Calculated properties

| crystal | theory | energy relative to the P3221 structure [meV/atom] |
|---|---|---|
| beta-quartz SiO2 | PBE | 3.41 |